DFT results

Ca<sub>3</sub>GeSe<sub>4</sub> in Pm-3m was studied in PBE0, where its theoretical direct band gap equals 1.984 eV.
Within PBE+D3(BJ), Se in P3<sub>1</sub>21 ((0001) biaxial strain, ε<sub>∥</sub> = +4.5%, ε<sub>⊥</sub> = 0) is found to have an E(ε) − E(0) of 10.58 meV per atom and an average of the two in-plane principal stresses (tension taken as positive) of 1.377 GPa.
Within r2SCAN+rVV10, ordered Hf<sub>0.75</sub>Zr<sub>0.25</sub>Se<sub>2</sub> in P-1 (remark: doubtful: it includes the strain energy of another functional's geometry) is found to have a formation energy from the elements of -1.56 eV/atom.
GaAlO<sub>3</sub> in R3c ([0001] axis strained uniaxially by -1%) was studied in PBEsol, where its mean atomic volume equals 9.2 Å³/atom.
Within LDA, ordered Sc<sub>0.75</sub>Al<sub>0.25</sub>N in Cmmm ([001] axis strained uniaxially by -1%) (remark: without LO-TO splitting) is found to have a top zone-centre optical mode of 713 cm⁻¹.
BaSrHf2O6 in P4/mmm (+6.75% shear strain between [001] and [110]) was studied in HSE06@PBE, where its theoretical band gap equals 5.07 eV.
Within PBE+U, FeNi<sub>5</sub>O<sub>8</sub> in R-3m is found to have a largest local spin magnetic moment μ<sub>spin</sub> of 4.180 Bohr magnetons.
Within PET-OMAD-S (machine-learned potential), YSc<sub>2</sub>GaN<sub>4</sub> in I-4m2 is found to have a lowest Γ-point phonon frequency excluding acoustic modes (imaginary reported as negative) of -131.8 cm⁻¹.